First-principles data

DFT (r2SCAN) predicts that a silicon–cadmium defect pair (Si_Ga–Cd_Ga) in α-GaN (charge 0, C1 symmetry, local vibrational mode: the 10th highest of 10 found about its light atoms, in a phonon gap) (remark: its lab check passed, but had no case like this; the defect has a further local mode, which wasn't calculated) has an isotopic shift Δν in the harmonic approximation (³⁰Si relative to ²⁸Si at the Si atom of the defect) of -5.4 cm⁻¹.